Simulation summary

Calculations on beta-tellurium dioxide (space group Pbca) with a calculation of effective masses (r2SCAN on HSE06+D3's structure, without spin-orbit coupling) yield a splitting between the spin-up and spin-down conduction band minima of 0.00 eV, a CB to CB+1 separation ΔE at the CBM k-point of 0.54 eV, a minimum splitting between the top two valence bands near the VBM of 0.02 eV, a hole effective mass in the lightest direction of 0.84 m_e, a hole effective mass in the heaviest direction of 2.56 m_e and a depth of the highest opposite-spin valence state below the valence band maximum of 0.00 eV.
With a calculation of effective masses (r2SCAN on HSE06's structure, without spin-orbit coupling), we obtain for LiZn₂GeO₃N (space group Pmn2₁) a splitting between the spin-up and spin-down conduction band minima of 0.00 eV, a CB to CB+1 separation ΔE at the CBM k-point of 3.67 eV, a minimum splitting between the top two valence bands near the VBM of 0.00 eV, a hole effective mass in the lightest direction of 1.14 m_e, a hole effective mass in the heaviest direction of 5.43 m_e and a depth of the highest opposite-spin valence state below the valence band maximum of 0.00 eV.